{"compound": "zinc-blende CdS", "space_group": "F-43m", "system": "at 4 GPa", "method": "DFT (PBEsol)", "bulk modulus B0 [GPa]": 80, "experimental value": "CdS (P63mc) at ambient pressure: bulk modulus = 62 GPa"}
{"compound": "tetragonal RbLiS", "space_group": "P4/nmm", "method": "PET-OMAD-S (machine-learned potential)", "bulk modulus B0 [GPa]": 26}